DFT results

Q: What does HSE06 with spin–orbit coupling give for the AlAs1−xSbx (x = 0.625)/GaAs1−xSbx (x = 0.3125) heterojunction, pseudomorphic on InP(001)?
A: The electron barrier from the first layer into the second is -0.543 eV, the hole barrier from the first layer into the second is -0.243 eV, the calculated first layer's gap is 1.414 eV and the calculated second layer's gap is 0.628 eV.

Task: estimate the HSE06 with spin–orbit coupling result for the GaAs/InxGa1−xP (x = 0.4375) heterojunction, pseudomorphic on GaAs(001).
Answer: electron barrier from the first layer into the second 0.191 eV, hole barrier from the first layer into the second 0.460 eV, calculated first layer's gap 1.304 eV and calculated second layer's gap 1.955 eV

Task: estimate the HSE06 with spin–orbit coupling result for the AlAs/InxAl1−xAs (x = 0.25) heterojunction, pseudomorphic on GaAs(001).
Answer: electron barrier from the first layer into the second 0.070 eV, hole barrier from the first layer into the second -0.251 eV, calculated first layer's gap 1.971 eV and calculated second layer's gap 1.791 eV

Task: estimate the HSE06 with spin–orbit coupling result for the AlAs1−xPx (x = 0.5625)/AlAs heterojunction, pseudomorphic on GaAs(110).
Answer: electron barrier from the first layer into the second 0.175 eV, hole barrier from the first layer into the second -0.195 eV, calculated first layer's gap 1.989 eV and calculated second layer's gap 1.969 eV

Q: What does HSE06 with spin–orbit coupling give for In0.5625Al0.4375As0.1875Sb0.8125/GaSb on GaSb(001)?
A: The electron barrier from the first layer into the second is -0.115 eV, the hole barrier from the first layer into the second is -0.158 eV, the calculated first layer's gap is 0.862 eV and the calculated second layer's gap is 0.589 eV.

Q: What does a dielectric-dependent hybrid with spin–orbit coupling give for the KTaxNb1−xO3 (x = 0.25)/PbSnO3 heterojunction, pseudomorphic on PbSnO3(001) (remark: this method failed a lab check: barrier for electrons)?
A: The electron barrier from the first layer into the second is 0.463 eV.

Task: estimate the HSE06 with spin–orbit coupling result for the AlSb/InxAl1−xSb (x = 0.75) heterojunction, pseudomorphic on In0.375Ga0.625Sb(001).
Answer: electron barrier from the first layer into the second -0.375 eV, hole barrier from the first layer into the second -0.390 eV, calculated first layer's gap 1.349 eV and calculated second layer's gap 0.584 eV

Q: What does HSE06 with spin–orbit coupling give for the HgxMg1−xS (x = 0.25)/MgS1−xSex (x = 0.0625) heterojunction, pseudomorphic on ZnSe(001)?
A: The electron barrier from the first layer into the second is 0.984 eV, the hole barrier from the first layer into the second is 0.484 eV, the calculated first layer's gap is 2.879 eV and the calculated second layer's gap is 4.347 eV.

Q: What does HSE06 with spin–orbit coupling give for In0.25Ga0.75As0.4375P0.5625/GaAs on GaAs(110)?
A: The electron barrier from the first layer into the second is -0.064 eV, the hole barrier from the first layer into the second is -0.223 eV, the calculated first layer's gap is 1.592 eV and the calculated second layer's gap is 1.304 eV.

Task: estimate the a dielectric-dependent hybrid with spin–orbit coupling result for the BaHfxTi1−xO3 (x = 0.5)/PbZrO3 heterojunction, pseudomorphic on BaSnO3(001) (remark: this method failed a lab check: barrier for electrons).
Answer: electron barrier from the first layer into the second 0.193 eV

Q: What does HSE06 with spin–orbit coupling give for the ZnTe/ZnxCd1−xSe (x = 0.25) heterojunction, pseudomorphic on ZnTe(001)?
A: The electron barrier from the first layer into the second is -1.264 eV, the hole barrier from the first layer into the second is 0.744 eV, the calculated first layer's gap is 1.989 eV and the calculated second layer's gap is 1.469 eV.

Q: What does HSE06 with spin–orbit coupling give for the Si1−xGex (x = 0.03125)/Si1−xGex (x = 0.59375) heterojunction, pseudomorphic on Si(001)?
A: The electron barrier from the first layer into the second is 0.203 eV, the hole barrier from the first layer into the second is -0.587 eV, the calculated first layer's gap is 1.097 eV and the calculated second layer's gap is 0.713 eV.

Task: estimate the HSE06 with spin–orbit coupling result for Al0.4375Ga0.5625Sb/Al0.0625Ga0.9375Sb on GaSb(001).
Answer: electron barrier from the first layer into the second -0.318 eV, hole barrier from the first layer into the second -0.161 eV, calculated first layer's gap 1.120 eV and calculated second layer's gap 0.640 eV

Q: What does HSE06 with spin–orbit coupling give for In0.125Ga0.875As/GaAs0.9375P0.0625 on In0.0625Al0.9375As(001)?
A: The electron barrier from the first layer into the second is 0.173 eV, the hole barrier from the first layer into the second is 0.018 eV, the calculated first layer's gap is 1.059 eV and the calculated second layer's gap is 1.249 eV.

Q: What does a dielectric-dependent hybrid with spin–orbit coupling give for the KTaxNb1−xO3 (x = 0.25)/KTaxSb1−xO3 (x = 0.5) heterojunction, pseudomorphic on KTa0.5Sb0.5O3(001) (remark: this method failed a lab check: barrier for electrons)?
A: The electron barrier from the first layer into the second is 1.512 eV.

Task: estimate the HSE06 with spin–orbit coupling result for the GaAs1−xPx (x = 0.3125)/Al0.3125Ga0.6875As0.75P0.25 heterojunction, pseudomorphic on AlAs0.4375P0.5625(001).
Answer: electron barrier from the first layer into the second -0.010 eV, hole barrier from the first layer into the second 0.143 eV, calculated first layer's gap 1.750 eV and calculated second layer's gap 1.884 eV